CuFe$_{4}$Hf$_{5}$ (space group P4/mmm, tetragonal), (101)-oriented surface, d$_{slab}$ = 9.1 Å / LDA / average DOS within approximately ±0.2 eV of the Fermi level 0.860 states/eV per atom
AgCuAl2S4 (space group I-42m), (100) surface, 8.0 Å film / HSE / IP 6.64 eV
PtB (platinum monoboride) (space group I4/mmm, tetragonal), (100)-oriented surface, d$_{slab}$ = 3.8 Å / GGA-PBEsol / surface energy per unit area 2.07 J/m2
AlC$_{3}$Ti$_{5}$V (space group R3m, rhombohedral), neutral Ti$_{V}$, supercell of 40 atoms / GGA-PBEsol / average DOS within approximately ±0.4 eV of the Fermi level 0.551 states/eV per atom
Ir$_{3}$MgV$_{2}$ (space group P4/mmm, tetragonal) / r²SCAN / average DOS within approximately ±0.2 eV of the Fermi level 0.893 states/eV per atom
La$_{2}$O$_{5}$Te$_{2}$Zr$_{2}$ (space group I4/mmm, tetragonal), (101)-oriented surface, d$_{slab}$ = 8.1 Å / HISS (remark: doubtful: it includes the strain energy of another functional's geometry) / surface energy per unit area 0.78 J/m2
LiLa2NbO6 (space group P21/c) / SevenNet-l3i5+D3(BJ) (machine-learned potential) / Voigt–Reuss–Hill shear modulus 48.72 GPa / Hill-averaged Young's modulus 126.3 GPa / Voigt-Reuss-Hill Poisson ratio ν$_{VRH}$ 0.296 / polycrystalline longitudinal elastic wave velocity v$_{l}$ 5.269 km/s / polycrystalline transverse sound velocity 2.834 km/s / Debye characteristic temperature from elastic data 401.0 K
C15 TaV$_{2}$ (space group Fd$\bar{3}$m, cubic), Mg$_{Ta}$, 1-in-8 replacement / HISS / average DOS within approximately ±0.4 eV of the Fermi level 0.608 states/eV per atom